crystal	space group	theory	result
YAgOTe	R-3m	DFT-r2SCAN	calculated min. direct gap 0.577 eV
ZrIn2Ga	I4/mmm	DFT-HSE06	elastic constant C13 43.09 GPa; elastic constant C33 172.9 GPa; elastic constant C44 67.17 GPa; Hill-averaged Poisson ratio 0.217; longitudinal sound speed in the polycrystalline material 4.777 km s⁻¹; transverse wave speed c_T in a polycrystalline solid 2.871 km s⁻¹